* reaction Ni(CO)$_4$* → Ni(CO)$_3$* + CO* on Al/Ni-terminated NiAl(110) precovered with 4.3 C$_2$H$_5$ per nm², 0.94 nm² cell: RPBE//rev-vdW-DF2 (remark: the layer rearranges into a higher form than its reference, and a lower one may exist; any barrier to entering the layer is left out) saddle-point energy with respect to the gaseous reactant 1.70 eV
* the reaction Ru(CO)5* → Ru(CO)4* + CO* on Ru(0001) precovered with 7.5 CO per nm², 1.59 nm² cell: optB88-vdW//rev-vdW-DF2 (remark: the same calculation in rev-vdW-DF2 missed its lab check on clean surfaces' barriers; the saddle has no imaginary mode on a rigid slab) saddle-point energy with respect to the gaseous reactant -3.04 eV, change in apparent activation energy relative to the clean surface, both measured from the gas phase 1.27 eV
* reaction PtCl2(CO)2* → PtCl2(CO)* + CO* on Si-terminated PtSi(011) (axes b < a < c) precovered with 17.7 Pt per nm², 1.58 nm² cell: r2SCAN+rVV10//rev-vdW-DF2 (remark: the same calculation in rev-vdW-DF2 missed its lab check on clean surfaces' barriers; the surface itself rearranges) saddle-point energy with respect to the gaseous reactant -2.97 eV
* the reaction MoF5* → MoF4* + F* on Mo(110) precovered with 10.7 CO per nm², 1.12 nm² cell: rev-vdW-DF2 (remark: this method missed its lab check on clean surfaces' barriers; any barrier to entering the layer is left out) saddle-point energy with respect to the gaseous reactant -1.09 eV